Simulation summary

| crystal | symmetry | case | theory | mean radial displacement of the defect's first coordination shell (positive outward) [Å] | maximum host-atom displacement [Å] |
|---|---|---|---|---|---|
| Nb11W5 | Pm-3m | neutral W vacancy (site 2 of 3), 32-atom cell | DFT (r2SCAN) | -0.038 | 0.041 |
| ZrTiSiGe | Pm | neutral Ti vacancy (7-fold site), 32-atom cell | DFT (r2SCAN) | -0.060 | 0.111 |
| CaScSb | I4/mmm, no. 139 | neutral scandium vacancy, 30 atoms/cell | DFT-PBEsol | -0.059 | 0.245 |
| Hg$_3$ZnSe$_2$Te$_2$ | R3m, no. 160 | neutral zinc vacancy, 32 atoms/cell | DFT (r2SCAN) | -0.040 | 0.398 |
| Fe$_4$CoAl | P4/mmm, no. 123 | neutral iron antisite on the aluminum site, 24 atoms/cell | DFT (r2SCAN) | -0.012 | 0.054 |
| AgRhF$_5$ | C2/c, no. 15 | neutral fluorine vacancy (site 1 of 3), 28 atoms/cell | DFT (r2SCAN) | -0.482 | 1.078 |
| In$_2$GaP$_3$ | P$\bar{4}$m2, no. 115 | neutral phosphorus vacancy (site 4 of 4), 24 atoms/cell | DFT (r2SCAN) | -0.253 | 0.261 |
| PtCu6Zn | P4/mmm | neutral Pt vacancy, 32-atom cell | DFT (r2SCAN) | -0.054 | 0.056 |
| BaNi$_3$Ge$_2$ | P6$_3$/mmc, no. 194 | neutral germanium antisite on the nickel site (12-fold site), 36 atoms/cell | DFT (r2SCAN) | 0.018 | 0.170 |
| ScIn3GaN5 | R3m | neutral N vacancy (next to 1 Ga and 3 In), 30-atom cell | DFT (r2SCAN) | -0.046 | 0.179 |
| La2Pd5Ge2 | P4/mmm | neutral Pd vacancy (14-fold site), 36-atom cell | DFT (r2SCAN) | 0.002 | 0.051 |
| CoPdNi$_{10}$ | Imm2, no. 44 | neutral cobalt antisite on the nickel site (site 4 of 7), 36 atoms/cell | DFT (r2SCAN) | -0.005 | 0.014 |
| Au$_9$Ag$_2$Sn | P4/mmm, no. 123 | neutral tin antisite on the gold site (site 3 of 4), 24 atoms/cell | DFT (r2SCAN) | 0.020 | 0.045 |
| Cs$_4$FeO$_3$ | P$\bar{1}$, no. 2 | neutral oxygen vacancy (7-fold site), 32 atoms/cell | DFT (r2SCAN) | 0.495 | 0.496 |
| Cd$_5$Zn$_3$S$_7$Te | Cm, no. 8 | neutral sulfur vacancy (site 5 of 5), 32 atoms/cell | DFT (r2SCAN) | -0.023 | 0.573 |
| ordered MoP$_{1.5}$As$_{0.5}$ | Cm, no. 8 | neutral arsenic vacancy, 36 atoms/cell | DFT (r2SCAN) | -0.051 | 0.326 |
| Pt$_2$Ni$_6$Ge$_3$Si$_5$ | Pm, no. 6 | neutral nickel vacancy (site 4 of 6), 32 atoms/cell | DFT (r2SCAN) | -0.038 | 0.230 |
| Y4Ni3Bi8 | P-4m2 | neutral Bi-on-Ni antisite (site 3 of 3), 30-atom cell | DFT (r2SCAN) | 0.433 | 0.474 |
| ordered AlP$_{0.8}$Sb$_{0.2}$ | Cm, no. 8 | neutral aluminum vacancy (site 3 of 5), 50 atoms/cell | hybrid DFT (HSE06) | -0.472 | 1.940 |
| Ba4Ag3Cu | Pmm2 | neutral Ba vacancy (next to 3 Ag and 4 Cu), 32-atom cell | DFT (r2SCAN) | 0.064 | 0.231 |
| Ta$_4$W$_3$Ru | Pmmm, no. 47 | neutral tungsten vacancy (site 2 of 2), 32 atoms/cell | DFT (r2SCAN) | -0.057 | 0.063 |
| SrLa$_2$InN | P4/mmm, no. 123 | neutral nitrogen vacancy, 30 atoms/cell | DFT (r2SCAN) | 0.131 | 0.206 |
| RbPbSbCl$_6$ | P312, no. 149 | neutral lead antisite on the chlorine site, 27 atoms/cell | DFT (r2SCAN) | 0.267 | 2.956 |
| Pt$_2$Cu$_3$Al$_2$ | R3m, no. 160 | neutral copper vacancy (next to 6 Al and 6 Cu), 28 atoms/cell | DFT (r2SCAN) | -0.012 | 0.057 |